Simulation summary

We ran PBE on IrPd [#123] and found that its theoretical electronic band gap is 0.00 eV.
When an As substitutional on O in α-sodium ferrite [#166] (1/14 substitution) is calculated with LDA (remark: not the ground state), the D(E) averaged from about 0.4 eV below to about 0.4 eV above E_F is 0.365 states/eV per atom, the spin polarization P close to the Fermi level is -60.72 %, the total spin moment per cell is 30 μ_B and the max. atomic spin moment m_s is 4.047 μ_B.
When Lu2GaAlO6 [R3] is calculated with PBEsol, the length of lattice vector a is 5.281 Å, the length of lattice vector c is 13.97 Å, the density is 8.010 g/cm^3, the mean nearest-neighbour (NN) spacing is 1.993 Å and the mean interatomic distance between gallium and its 6 nearest neighbouring atoms is 2.056 Å.
We ran PBEsol on a (101)-oriented slab of NiFe (ca. 8 Å thick) and found that its D(E) averaged from about 0.2 eV below to about 0.2 eV above E_F is 0.924 states/eV per atom, its spin polarization P close to the Fermi level is -63.34 % and its max. atomic spin moment m_s is 2.850 μ_B.
When ordered Mg0.25Zn0.75SiN2 [#1] is calculated with r2SCAN, the average electron effective mass is 0.34 m_e.
When LiAgBi2O6 [#146] is calculated with r2SCAN (remark: doubtful: the cell and its end members may not have kept one structure), the mixing energy relative to AgBiO3 and LiBiO3 in the R-3 structure is 11.79 meV atom⁻¹.
When the (11-20) surface plane of GaAl2P3 [#156] (9.7 Å thick film) is calculated with HSE06, the E_vac − E_VBM is 6.09 eV.
When Mg4Cd3O7 [#12] is calculated with PBE, the average electron effective mass is 0.22 m_e.
When neutral P on the As site (next to 3 Al and 1 In) in InAl2As2P [#156] (54-atom simulation cell, with respect to the elemental phases) is calculated with r2SCAN, the E_f is -0.08 eV.
We ran PBEsol on the (0001) surface of C40 TaSi2 [P6222] (6.6 Å film) and found that its mean nearest-neighbour (NN) spacing is 2.586 Å, its film thickness measured between the outermost atomic centers is 4.508 Å and its shortest interatomic contact is 2.536 Å.
When In2GaAl3N6 [#156] is calculated with HSE06@PBE, the theoretical widest DOS gap near the Fermi level E_F is 1.956 eV and the theoretical E_LUMO − E_HOMO is 1.956 eV.
When a neutral vacancy on the O sublattice in KTO (KTaO3) [#221] (simulation box of 40 atoms) is calculated with PBE, the average outward breathing displacement of the defect's nearest neighbours is 0.071 Å and the largest displacement of a host atom is 0.071 Å.
When the (1 1 0) surface plane of Ta2CuAl [#47] (9.3 Å thick film) is calculated with LDA, the vacuum work function is 4.84 eV.
We ran MEAM (force field) on Co2Cu [#164] (remark: without LO-TO splitting) and found that its top zone-centre optical mode is 246 cm^-1.
We ran rev-vdW-DF2 on a free-standing 2D crystal of ordered Sn0.5Ge0.5Se [#26] (number of layers: 1) (remark: doubtful) and found that its E_vac − E_CBM is 3.85 eV.
When ordered InSe0.5S0.5 [#160] is calculated with PBE+D3(BJ), the atomic volume is 27.8 Å³/atom.
When a B substitutional on Si (next to 3 Ge and 1 Si) in ordered Ge0.25Si0.75 [#160] (biaxially strained by +4.5% in the (0001) plane ({111} in cubic notation), substituted fraction 1/21) is calculated with PBEsol, the theoretical E_LUMO − E_HOMO is 0.000 eV.
When WCuAl4 [Cmme] is calculated with PBEsol, the length of lattice vector a is 5.239 Å, the b-axis lattice constant is 8.778 Å and the length of lattice vector c is 8.583 Å.
We ran PBEsol on Heusler TiRu2Al and found that its theoretical electronic band gap is 0.00 eV.
When a neutral vacancy on the Cu sublattice (site 2 of 2) in Cu6GaSn [#187] (simulation box of 24 atoms) is calculated with r2SCAN, the average outward breathing displacement of the defect's nearest neighbours is -0.015 Å and the largest displacement of a host atom is 0.142 Å.
When an In substitutional on Nb (site 1 of 4) in NbSSe [#156] (doped with 25% indium) is calculated with LDA (remark: doubtful: the average over energy may be far from the value at the Fermi level itself, and can even change the other way), the D(E) averaged from about 0.4 eV below to about 0.4 eV above E_F is 0.663 states/eV per atom.
We ran PBE on the (1 1 0) surface plane of TiNbSi4 [#22] (6.3 Å thick film) and found that its vacuum work function is 4.16 eV.
We ran PBEsol on the (11-20) surface plane of SrCd2PSb [#156] (9.0 Å thick film) and found that its γ_surf is 0.57 J m-2.
When the (3 1 1) surface plane of strontium (Sr) [#229] (6.5 Å thick film) is calculated with PBEsol, the mean nearest-neighbour (NN) spacing is 3.977 Å, the film thickness measured between the outermost atomic centers is 5.407 Å and the shortest interatomic contact is 3.920 Å.